{"compound": "IrSnS4", "space_group": "C2/m", "method": "HSE12", "calculated band gap [eV]": 0.00}
{"compound": "TiTaNb2N4 (110) surface", "space_group": "P4mm", "system": "film thickness 6.5 Å", "method": "HSE06", "calculated band gap [eV]": 0.00}